formula	symmetry	system	theory	remark	result
rhombohedral Mg2SnGeO6	No. 146	Sn-site B (BSn), 1 in 4	DFT-PBE	-	total magnetic moment per cell 0.999 μ_B; largest atomic spin magnetic moment 0.216 μ_B
hexagonal Rb3Cr2Cl9	No. 194	Cr-site W (WCr), 1 in 4	DFT-PBEsol	doubtful	total magnetic moment per cell 6 μ_B
tetragonal Si8C7N	No. 115	far pair	DFT-PBE	doubtful	total magnetic moment per cell 0.154 μ_B; largest atomic spin magnetic moment 0.004 μ_B
triclinic Sc3GaAl2N6	No. 1	Al-site Hg (HgAl) (site 1 of 2), 1 in 4	optB86b-vdW	doubtful: the moment doesn't fit the electron count, so bands are partly filled on this k-mesh	total magnetic moment per cell 0.873 μ_B; largest atomic spin magnetic moment 0.228 μ_B
rhombohedral Al5BN6	No. 146	B-site Ge (GeB), 1 in 4	mBJ	-	total magnetic moment per cell 1 μ_B; largest atomic spin magnetic moment 0.261 μ_B
In4GaP2As3	Cm	neutral H interstitial, 30-atom cell	DFT-PBE	doubtful	total magnetic moment per cell 0.375 μ_B; largest atomic spin magnetic moment 0.060 μ_B
monoclinic TiGeN2O	No. 8	N-site C (CN) (4-fold site), 8.33% C	vdW-DF-C09	-	total magnetic moment per cell 1 μ_B; largest atomic spin magnetic moment 0.528 μ_B
orthorhombic KCu2VSe4	No. 40	Cu-site Co (Co_Cu) (site 2 of 2), 25% Co	DFT-PBE	-	total magnetic moment per cell 2 μ_B; largest atomic spin magnetic moment 1.657 μ_B
CdZnO2	Cm	neutral Zn vacancy (site 3 of 3), 36-atom cell	DFT-PBE	doubtful: the moment doesn't fit the electron count, so bands are partly filled on this k-mesh	total magnetic moment per cell 1.744 μ_B; largest atomic spin magnetic moment 0.231 μ_B
monoclinic ordered Hf0.5Zr0.5O2	No. 4	O-site N (NO) (site 2 of 4), 6.25% N	PW91	-	total magnetic moment per cell 1 μ_B; largest atomic spin magnetic moment 0.657 μ_B
rhombohedral ordered AlP0.5As0.5	No. 160	Al-site Pb (PbAl) (next to 1 As and 3 P), under -1.2% of biaxial strain in the (0001) plane ({111} on the underlying cubic axes), 1 in 14	mBJ	-	total magnetic moment per cell 1 μ_B; largest atomic spin magnetic moment 0.125 μ_B
trigonal ordered Zr0.5Ti0.5S2	No. 164	Zr-site Nb (NbZr), 1 in 4	DFT (LDA)	doubtful	total magnetic moment per cell 0.000 μ_B; largest atomic spin magnetic moment 0.000 μ_B
trigonal ordered GaSe0.75S0.25	No. 156	Ga-site Zn (ZnGa) (site 3 of 4), under -2.4% of biaxial strain in the (0001) plane, 1 in 16	DFT (LDA)	doubtful	total magnetic moment per cell 0.475 μ_B; largest atomic spin magnetic moment 0.036 μ_B
rhombohedral Y2ScAlN4	No. 160	neutral Sc vacancy (VSc), 32-atom cell	DFT-PBE	doubtful: the moment doesn't fit the electron count, so bands are partly filled on this k-mesh	total magnetic moment per cell 2.199 μ_B; largest atomic spin magnetic moment 0.270 μ_B
Ga2InP3	P3m1	Ge substituting for Ga (site 1 of 2), 1 in 8	MS2	doubtful: the moment doesn't fit the electron count, so bands are partly filled on this k-mesh	total magnetic moment per cell 0.667 μ_B; largest atomic spin magnetic moment 0.080 μ_B
C	-	N substituting for C in a sheet, 1 in 32	TPSS	doubtful: the moment doesn't fit the electron count, so bands are partly filled on this k-mesh	total magnetic moment per cell 0.556 μ_B; largest atomic spin magnetic moment 0.067 μ_B
Ga3AlN2P2	P3m1	C substituting for N (next to 3 Al and 1 Ga), 1 in 8	PBE+D3(BJ)	doubtful	total magnetic moment per cell 0.001 μ_B; largest atomic spin magnetic moment 0.000 μ_B
monoclinic Mg2ZnO3	No. 10	neutral Mg vacancy (VMg) (site 1 of 3), 24-atom cell	DFT (LDA)	doubtful: the moment doesn't fit the electron count, so bands are partly filled on this k-mesh	total magnetic moment per cell 0.729 μ_B; largest atomic spin magnetic moment 0.083 μ_B
monoclinic RbFeTe2	No. 15	neutral Rb vacancy (VRb), 32-atom cell	DFT-PBE	doubtful	total magnetic moment per cell 0.012 μ_B; largest atomic spin magnetic moment 2.874 μ_B
K2MnS2	Ibam	As substituting for S, 25% As	DFT-r2SCAN	not the ground state	total magnetic moment per cell 9 μ_B; largest atomic spin magnetic moment 4.068 μ_B
wurtzite boron nitride	-	Zn atom occupying a B lattice site, 1 in 18	DFT-PBEsol	doubtful	total magnetic moment per cell 0.380 μ_B; largest atomic spin magnetic moment 0.044 μ_B
MgMnS3	R-3	V substituting for Mn, 1 in 6	DFT (LDA)	-	total magnetic moment per cell 2 μ_B; largest atomic spin magnetic moment 2.494 μ_B
monoclinic ordered AlAs0.875Sb0.125	No. 5	neutral Al-on-As antisite defect (AlAs) (site 1 of 4), 32-atom cell	DFT (LDA)	-	total magnetic moment per cell 0.001 μ_B; largest atomic spin magnetic moment 0.000 μ_B
orthorhombic HfVO4	No. 31	vanadium-site W (W_V), 1 in 4	DFT-r2SCAN	-	total magnetic moment per cell 5 μ_B; largest atomic spin magnetic moment 1.665 μ_B